Compound  Space group  System  Theory  Volume [Å³/atom]
Zn₄S₂TeSe  P4̄m2  -  DFT (PBEsol)  22.1
CSi₇  R3  -0.8% biaxial strain in the (0001) plane  DFT (PBE)  16.0
Al₂YLaS₆  R32  -  DFT (PBEsol)  19.5
SnSiO₄  F4̄3m  at 0.5 GPa  rigid-ion Morse (force field)  22.4